First-principles data

BaSrO2 (space group R-3m)
functional: r2SCAN
phonon thermal conductivity κ$_{ph}$ in the direction where it is highest, from the Boltzmann equation with r2SCAN at 300 K: 3.96 W/(m·K)

tetragonal Sc$_{2}$AlSi$_{2}$ (space group No. 127)
functional: r2SCAN
Drude plasma frequency calculated with r2SCAN: 3.33 eV
electrical resistivity of a square nanowire 8 nm wide at 300 K (r2SCAN): 45.3 μΩ cm
r2SCAN electron-phonon resistivity at 77 K in the Ziman approximation: 2.36 μΩ cm
Drude relaxation time at 300 K (r2SCAN): 16.5 fs
temperature coefficient of the phonon-limited resistivity at 300 K: 0.408 % per K
resistivity ratio of the least conductive to the most conductive direction at the r2SCAN level: 1.20

monoclinic Na$_{6}$Ni$_{3}$MnSb$_{2}$O$_{12}$ (space group No. 3)
functional: r2SCAN+U
bulk modulus: 114 GPa

orthorhombic samarium sesquitelluride (space group No. 62)
functional: r2SCAN
atomic volume: 32.0 Å³/atom

P4ON6 (space group Pnnm)
functional: r2SCAN
crystal density: 2.59 g/cm³
energy relative to competing phases: -4 meV atom⁻¹
energy of cohesion: 4.76 eV per atom

tetragonal Al$_{2}$SiTe(100) surface (space group No. 122)
functional: r2SCAN+rVV10
surface energy: 0.91 J m-2

orthorhombic Sc$_{6}$Fe$_{2}$Hg (space group No. 71)
functional: r2SCAN
highest magnetic moment on any atom: 2.25 μ_B
saturation magnetic polarisation J$_{s}$: 0.06 T
absolute DOS spin polarization at E$_{F}$: 26 %
energy of the lowest non-ferromagnetic order relative to the ferromagnetic state: 15 meV per magnetic atom

cubic CaNi$_{7}$O$_{12}$ (space group No. 204)
functional: r2SCAN
formation energy from the elements: -1.25 eV per atom